Relaxed structures from a DFT study of a free-standing (011) film of 8 cation layers cut from polar orthorhombic (Pca21) HfO2; polar axis c, bare

They can include metastable forms, forms that only their symmetry keeps from distorting, and reference structures, such as a clean host or a free molecule. Many lattices were held, and may come from another functional. Learned potentials proposed many of the starting structures, and made any amorphous part.

A film (16 Hf and 32 O atoms), relaxed in r2SCAN+rVV10:
48
Lattice="5.2247 0 0 0 7.1084 0 0 0 27.3" pbc="T T F"
O 1.589 1.722 7.037
O 4.3 1.676 6.976
O 1.161 5.295 7.233
Hf 0.416 0.098 7.32
O 3.828 4.485 7.484
Hf 0.256 3.366 7.557
Hf 3.004 1.678 8.648
O 4.169 6.897 8.673
Hf 2.68 5.297 8.902
O 1.525 0.098 8.979
O 1.834 3.383 9.08
O 4.662 2.746 9.278
O 3.975 5.068 10.521
O 3.341 1.031 10.644
Hf 5.114 6.926 10.639
O 1.362 5.387 10.757
Hf 0.437 3.497 10.96
O 0.74 1.459 11.369
O 2.207 3.295 12.022
Hf 2.567 1.326 12.493
Hf 2.976 5.066 12.509
O 4.286 6.741 12.563
O 4.775 3.859 12.669
O 1.755 6.677 13.13
O 3.773 1.729 14.144
O 1.172 1.867 14.21
Hf 0.035 0.104 14.361
O 3.159 4.547 14.472
Hf 5.07 3.429 14.72
O 0.496 5.284 14.883
O 3.768 6.948 15.838
Hf 2.571 1.73 15.953
Hf 2.211 5.421 16.087
O 1.155 0.196 16.171
O 1.457 3.4 16.366
O 4.213 2.835 16.45
O 3.552 5.091 17.598
O 3.016 1.065 17.932
O 1.041 5.446 17.924
Hf 4.78 6.985 17.852
Hf 5.053 3.643 18.277
O 0.436 1.63 18.472
Hf 2.502 5.309 19.481
Hf 2.134 1.765 19.565
O 3.601 3.323 19.603
O 4.337 6.187 19.591
O 1.194 3.667 19.822
O 1.934 7.066 20.324

A film (16 Hf and 32 O atoms), relaxed in r2SCAN+rVV10:
48
Lattice="5.2247 0 0 0 7.1084 0 0 0 27.7" pbc="T T F"
O 4.856 1.428 6.988
O 1.307 5.1 7.528
Hf 5.21 6.732 7.729
O 1.987 2.083 7.771
O 4.052 5.004 7.806
Hf 0.303 3.158 7.852
O 3.905 0.007 9.247
Hf 2.584 5.339 9.174
O 1.285 7.03 9.283
O 4.384 2.804 9.507
Hf 2.581 1.686 9.606
O 1.622 3.576 9.685
O 3.88 5.139 10.898
Hf 5.095 7.005 11.128
O 1.005 1.636 11.304
Hf 0.171 3.66 11.262
O 1.287 5.463 11.26
O 3.488 1.118 11.453
O 4.059 3.369 12.799
O 1.429 3.609 12.948
Hf 2.789 5.251 12.858
O 4.55 6.41 13.034
Hf 2.475 1.805 13.08
O 1.874 6.953 13.461
O 3.799 1.577 14.603
Hf 0.141 0.003 14.846
O 1.171 1.859 14.781
Hf 5.022 3.447 14.803
O 3.273 4.653 14.798
O 0.71 5.153 15.238
O 4.001 6.875 16.364
Hf 2.742 1.685 16.485
O 1.4 0.062 16.564
Hf 2.413 5.316 16.558
O 4.472 2.895 16.672
O 1.807 3.362 17.043
O 3.773 5.062 18.083
O 3.285 1.094 18.375
O 1.233 5.41 18.397
Hf 4.998 6.926 18.351
Hf 0.067 3.575 18.618
O 0.688 1.585 18.831
Hf 2.716 5.247 19.935
Hf 2.348 1.751 20.003
O 3.837 3.278 20.009
O 4.499 6.222 20.093
O 1.388 3.61 20.241
O 2.09 7.033 20.712
